## amorphous Si₄₄O₆₆ cell representing SiOₓ at x = 1.5, reaction Si-Si + NH3 → Si-NH2 + H-Si of one molecule with one Si-Si bond, at one 2.34 Å bond picked as typical, with the attacked Si bonded to 2 O and 2 Si, and the leaving Si to 4 Si at angles of 96°, 97° and 104° to the bond, with the molecule beside it, before it reacts
r²SCAN+rVV10 results
remark: the glass is a bond-switching model; other bonds change too
distance d between the Si at the site of attack and the leaving Si: 2.34 Å
distance between the attacked Si and the N of the molecule: 5.14 Å
d(N_molecule–H_transferred): 1.02 Å
distance of the transferred hydrogen atom from the leaving silicon atom: 4.55 Å